DFT results

## CsSm$_2$Ag$_3$Te$_5$ in Cmcm, for T = 300 K
r2SCAN+rVV10 results
frequency below which heat is carried in 100 nm grains (50%): 25 cm-1
frequency below which heat is carried in 100 nm grains (90%): 62 cm-1

## Pb$_4$ZrTi$_3$O$_{12}$ in I4mm, conduction electrons
r2SCAN + spin-orbit coupling results
highest power factor over relaxation time (300 K): 13 ×10¹⁰ W/(m K² s)
highest power factor over relaxation time (600 K): 23 ×10¹⁰ W/(m K² s)
highest power factor over relaxation time (900 K): 30 ×10¹⁰ W/(m K² s)

## GaAlSb2 in P-4m2
r2SCAN+rVV10 and r2SCAN results
strongest Raman line: 211 cm-1
strongest Raman line percent of area: 41
strongest Raman line efficiency: 4700 ×10⁻⁹ per cm per sr
total Raman efficiency: 11000 ×10⁻⁹ per cm per sr
mean electronic permittivity: 12.37

## Li$_2$WO$_3$(TeO$_3$) in P2$_1$/c
r2SCAN meta-GGA results
static dielectric constant: 14.3

## Sr$_2$FeSbO$_6$ in P2$_1$/c, for T = 300 K
r2SCAN+U results
frequency below which heat is carried in 100 nm grains (50%): 94 cm-1
frequency below which heat is carried in 100 nm grains (90%): 347 cm-1

## BaNd$_2$ZnO$_5$ in I4/mcm
r2SCAN meta-GGA results
mean on site force constant (Ba): 95 N/m
mean on site force constant (Nd): 219 N/m
mean on site force constant (Zn): 204 N/m
mean on site force constant (O): 140 N/m

## Bi3InSe6 in R3m
r2SCAN+rVV10 and r2SCAN results
strongest infrared line: 87 cm-1
strongest infrared line's intensity: 1588 km/mol
total infrared intensity: 4163 km/mol
highest polar longitudinal frequency: 193 cm-1

## CoAsO$_4$ in I4$_1$md, hole carriers
r2SCAN+U + spin-orbit coupling results
Seebeck coefficient at 900 K (doping 1e+18 per cm³): 879 μV/K
Seebeck coefficient at 900 K (doping 1e+19 per cm³): 681 μV/K
Seebeck coefficient at 900 K (doping 1e+20 per cm³): 483 μV/K
Seebeck coefficient at 900 K (doping 1e+21 per cm³): 286 μV/K